Ruddlesden-Popper distrontium titanate, (100)-oriented surface, 7.7 Å thick film / MS-B86bl (remark: doubtful: it includes the strain energy of another functional's geometry) / specific surface energy: 0.88 J m-2
PtNi3 intermetallic [C2/m, No. 12], (010)-oriented surface, 5.2 Å thick film / MEAM (force field) / specific surface energy: 1.93 J m-2
Ca3Pd2Sn3 intermetallic [C2/m, No. 12], (010)-oriented surface, 6.9 Å thick film / HSE12s (remark: doubtful: it includes the strain energy of another functional's geometry) / specific surface energy: 1.10 J m-2
Au5Ag6Ga intermetallic [Immm, No. 71], (001)-oriented surface, 11.9 Å thick film / GGA-PBEsol / specific surface energy: 1.15 J m-2
Cd2Zn3S5 [C2], (100) surface, 8.8 Å film / r²SCAN / specific surface energy: 0.92 J m-2
magnesium zinc oxide MgZn4O5 [Immm, No. 71], (010)-oriented surface, 8.5 Å thick film / SevenNet-l3i5 (machine-learned potential) / specific surface energy: 0.60 J m-2
dimagnesium silicate (Mg2SiO4) [Fddd, No. 70], (001)-oriented surface, 13.5 Å thick film / AM05 (remark: doubtful: it includes the strain energy of another functional's geometry) / specific surface energy: 1.20 J m-2
ScNbCo2Sb2 [Pmn21], (100) surface, 10.5 Å film / DFT-LDA (remark: doubtful: it includes the strain energy of another functional's geometry) / specific surface energy: 2.17 J m-2
BaAlGeF [P4/nmm, No. 129], (101)-oriented surface, 15.5 Å thick film / PET-OMat-S (machine-learned potential) / specific surface energy: 0.58 J m-2
indium gallium aluminum phosphide InGa2AlP4 [P3m1, No. 156], (11-20)-oriented surface, 5.9 Å thick film / HSE / specific surface energy: 0.76 J m-2
hafnium zirconium vanadium nitride HfZrVN3 [Imm2, No. 44], (010)-oriented surface, 4.4 Å thick film / HSE (remark: doubtful: it includes the strain energy of another functional's geometry) / specific surface energy: 1.53 J m-2
ScAg8Zn2 intermetallic [C2/m, No. 12], (110)-oriented surface, 4.0 Å thick film / DFT-LDA (remark: doubtful: it includes the strain energy of another functional's geometry) / specific surface energy: 1.64 J m-2
BaHfS3 [R-3c], (10-10) surface, 4.1 Å film / r2SCAN+SOC (remark: doubtful: it includes the strain energy of another functional's geometry) / specific surface energy: 0.44 J m-2
La4As2TeS [Imma, No. 74], (110)-oriented surface, 9.2 Å thick film / PET-OMAD-S (machine-learned potential) / specific surface energy: 0.49 J m-2
Sr2ZnSb2 [Cmc21], (100) surface, 9.2 Å film / r²SCAN / specific surface energy: 0.75 J m-2
strontium zinc oxide Sr2Zn3O5 [Immm, No. 71], (010)-oriented surface, 8.4 Å thick film / HSE / specific surface energy: 0.66 J m-2
Mg8Rh2Au [C2/m], (001) surface, 6.2 Å film / r²SCAN / specific surface energy: 1.16 J m-2
CoPdNi3 intermetallic [Cm, No. 8], (010)-oriented surface, 5.1 Å thick film / PET-OMat-S (machine-learned potential) / specific surface energy: 2.12 J m-2
Mg2HfPt3 intermetallic [P-3m1, No. 164], (10-10)-oriented surface, 3.9 Å thick film / rev-vdW-DF2 (remark: doubtful: it includes the strain energy of another functional's geometry) / specific surface energy: 1.71 J m-2
Cd2HgSe2Te [Cm, No. 8], (010)-oriented surface, 4.4 Å thick film / r²SCAN / specific surface energy: 0.22 J m-2
Ba2CN2Br2 [C2/m, No. 12], (010)-oriented surface, 11.5 Å thick film / PET-OMat-S (machine-learned potential) / specific surface energy: 0.29 J m-2
Al4PAsSb2 [P3m1, No. 156], (11-20)-oriented surface, 4.1 Å thick film / HISS (remark: doubtful: it includes the strain energy of another functional's geometry) / specific surface energy: 0.55 J m-2
Sr2Mg6Zn3 intermetallic [P-62m, No. 189], (10-10)-oriented surface, 14.7 Å thick film / MACE-MPA-0 (machine-learned potential) / specific surface energy: 0.52 J m-2
tricopper silicide (Cu3Si) [P6_3/mmc, No. 194], (0001)-oriented surface, 4.1 Å thick film / SevenNet-0 (machine-learned potential) / specific surface energy: 0.93 J m-2
Ir5Pt intermetallic [Cmmm, No. 65], (010)-oriented surface, 17.3 Å thick film / vdW-DF-cx (remark: doubtful: it includes the strain energy of another functional's geometry) / specific surface energy: 4.11 J m-2
Hf3Zr3GaSb2 [P-62m], (10-10) surface, 6.5 Å film / PET-OMAD-S (machine-learned potential) / specific surface energy: 1.59 J m-2
scandium molybdenum carbide Sc2Mo2C3 [C2/m, No. 12], (001)-oriented surface, 15.5 Å thick film / PET-OMat-S (machine-learned potential) / specific surface energy: 1.70 J m-2
CaSn2 [R-3m], (11-20) surface, 6.6 Å film / GGA-PBEsol / specific surface energy: 0.79 J m-2
Y5Sc4In4 intermetallic [I4/m, No. 87], (101)-oriented surface, 13.2 Å thick film / HSE (remark: doubtful: it includes the strain energy of another functional's geometry) / specific surface energy: 1.30 J m-2
Ti2NAs [R3m, No. 160], (11-20)-oriented surface, 4.7 Å thick film / HSE (remark: doubtful: it includes the strain energy of another functional's geometry) / specific surface energy: 1.76 J m-2
tantalum monophosphide (TaP) [I4_1md, No. 109], (100)-oriented surface, 9.9 Å thick film / PET-OMAD-S (machine-learned potential) / specific surface energy: 2.94 J m-2
HfNb2Sb [Cmcm], (001) surface, 3.6 Å film / r²SCAN / specific surface energy: 1.92 J m-2